First-principles data

[r2SCAN+rVV10] Ca6SiGeO2 [Fm-3m] (remark: doubtful: the cell and its end members may not have kept one structure): mixing energy relative to Ca3GeO and Ca3SiO in the Pm-3m structure = 0.006 meV atom⁻¹